Computed values

FeIr2 (P21/m, monoclinic), neutral O at an interstitial site, 24-site supercell, μ_Ir at the Ir-rich limit by HSE06 (remark: doubtful: it includes the strain energy of another functional's geometry) → formation energy 2.13 eV
Ge7Si5 (Pm, monoclinic), neutral missing Ge atom (site 5 of 7), 24-site supercell, μ_Ge at the Ge-rich limit by PBEsol → formation energy 2.72 eV
Ge6SSeTe4 (P1, triclinic), neutral missing Ge atom (next to 1 S and 5 Te), 24-atom cell, chemical potentials of the pure elements by PBEsol → formation energy 0.53 eV
YPd9In2 (P4/mmm, tetragonal), neutral N at an interstitial site, 24-atom cell, chemical potentials of the pure elements by HSE06 (remark: doubtful: it includes the strain energy of another functional's geometry) → formation energy 1.75 eV
Sc4GeSe3 (I4/mmm, tetragonal), neutral missing Ge atom, 32-atom cell, chemical potentials of the pure elements by r²SCAN+D3(BJ) → formation energy 3.17 eV
Ta2VC2Si (I4mm), neutral Si-on-Ta antisite (5-fold site), 30-atom cell, from the pure elements by PBEsol → formation energy 3.26 eV
Ga5Al2Sb7 (R3m, rhombohedral), neutral missing Ga atom (site 4 of 5), 42-atom cell, chemical potentials of the pure elements by r²SCAN+rVV10 (remark: doubtful) → formation energy 2.45 eV
Mg3In2SnO8 (Cm, monoclinic), neutral missing Mg atom (site 1 of 3), 28-atom cell, chemical potentials of the pure elements by AM05 (remark: doubtful: it includes the strain energy of another functional's geometry) → formation energy 8.77 eV
La2AlSi (Pmc21, orthorhombic), neutral missing La atom (15-fold site), 32-atom cell, chemical potentials of the pure elements by PET-MAD-S 1.6 (machine-learned potential) → formation energy 2.66 eV
Cs2Li2HfSe4 (C222, orthorhombic), neutral O at an interstitial site, 36-atom cell, chemical potentials of the pure elements by BLYP (remark: doubtful: it includes the strain energy of another functional's geometry) → formation energy -1.36 eV
NbC (P63/mmc), neutral Nb vacancy (site 1 of 2), 48-atom cell, Nb-rich by vdW-DF3-opt2 (remark: doubtful: it includes the strain energy of another functional's geometry) → formation energy 5.00 eV
AlB2N3 (Pm, monoclinic), neutral missing N atom (site 2 of 6), 48-atom cell, chemical potentials of the pure elements by r²SCAN → formation energy 5.51 eV
In3NP2 (Cm), neutral In vacancy (site 4 of 6), 36-atom cell, from the pure elements by r²SCAN+rVV10 → formation energy 2.89 eV
YbCu4Al8 (Immm, orthorhombic), neutral antisite Yb on the Cu sublattice, 26-atom cell, chemical potentials of the pure elements by r²SCAN (remark: doubtful) → formation energy 3.11 eV
Cd3HgZn2Te6 (P1, triclinic), neutral missing Te atom (site 6 of 6), 36-atom cell, chemical potentials of the pure elements by PBEsol → formation energy 1.72 eV
Pb7SSe4Te2 (I4mm, tetragonal), neutral missing Se atom (site 4 of 4), 28-atom cell, chemical potentials of the pure elements by r²SCAN → formation energy 2.17 eV
LiNbO3-type ZnPbO3, neutral missing Pb atom, 40-atom cell, chemical potentials of the pure elements by MS0 (remark: doubtful: it includes the strain energy of another functional's geometry) → formation energy 7.03 eV
PdTe4 (P-1, triclinic), neutral H at an interstitial site, 30-site supercell, μ_Pd at the Pd-rich limit by LDA (remark: doubtful: it includes the strain energy of another functional's geometry) → formation energy 0.16 eV
NbNiSn (F-43m, cubic), neutral missing Nb atom, 24-atom cell, chemical potentials of the pure elements by r²SCAN → formation energy -1.19 eV
CsLiMgS2 (I-4m2, tetragonal), neutral interstitial Cs, 25-atom cell, chemical potentials of the pure elements by optPBE-vdW (remark: doubtful: it includes the strain energy of another functional's geometry) → formation energy 3.79 eV
K2Cu3Se4O12 (P-1, triclinic), neutral missing Se atom (site 1 of 2), 42-atom cell, chemical potentials of the pure elements by r²SCAN+D4 (remark: doubtful: it includes the strain energy of another functional's geometry) → formation energy 4.87 eV
Hf3Rh3Ni2B (P-62m, hexagonal), neutral antisite Hf on the Rh sublattice, 27-atom cell, chemical potentials of the pure elements by BEEF-vdW (remark: doubtful: it includes the strain energy of another functional's geometry) → formation energy 2.25 eV
TiSnPtS6 (Cm, monoclinic), neutral interstitial Ti, 27-atom cell, chemical potentials of the pure elements by r²SCAN+rVV10 → formation energy -2.02 eV
In2Ga5As6Sb (R3m), neutral Ga-on-As antisite (site 4 of 6), 42-atom cell, from the pure elements by SevenNet-l3i5 (machine-learned potential) → formation energy 1.27 eV